DFT results

formula  theory  remark  result
Ga/1H-WS<sub>2</sub> monolayer with one upper-face S monovacancy (one Ga atom, no substrate)  HSE06+rVV10 on r2SCAN+rVV10 geometries  the same calculation in r2SCAN+rVV10 missed its lab check  maximum binding energy over all sites, relative to the free atom (positive = bound) 2.45 eV; E<sub>TS</sub> (through-sheet penetration, free atom = 0) 3.30 eV; energy of the most strongly bound site measured from the adatom state on the pristine sheet -1.45 eV; E<sub>TS</sub> for penetration vs. adatom on the pristine sheet 4.30 eV
one Rh adatom on free-standing monolayer 1H-MoS<sub>2</sub> with one Mo replaced by Re  r2SCAN+rVV10  this method missed its lab check  maximum binding energy over all sites, relative to the free atom (positive = bound) 4.06 eV; E<sub>TS</sub> (through-sheet penetration, free atom = 0) 0.16 eV; energy of the Rh atom at its global minimum site, bulk Rh as reference 1.73 eV; energy relative to bulk Rh at the transition state for passing through 5.95 eV; energy of the most strongly bound site measured from the adatom state on the pristine sheet -1.07 eV; E<sub>TS</sub> for penetration vs. adatom on the pristine sheet 3.15 eV
Na/1H-MoS<sub>2</sub> monolayer with one upper-face S monovacancy (one Na atom, no substrate)  RPBE on r2SCAN+rVV10 geometries  the same calculation in r2SCAN+rVV10 missed its lab check  maximum binding energy over all sites, relative to the free atom (positive = bound) 1.96 eV; E<sub>TS</sub> (through-sheet penetration, free atom = 0) 5.73 eV; energy of the most strongly bound site measured from the adatom state on the pristine sheet -1.09 eV; E<sub>TS</sub> for penetration vs. adatom on the pristine sheet 6.60 eV
Mo adatom on a free-standing GaSe monolayer containing a single top-layer Se vacancy  RPBE on r2SCAN+rVV10 geometries  the same calculation in r2SCAN+rVV10 missed its lab check  maximum binding energy over all sites, relative to the free atom (positive = bound) 4.45 eV; energy of the most strongly bound site measured from the adatom state on the pristine sheet -4.14 eV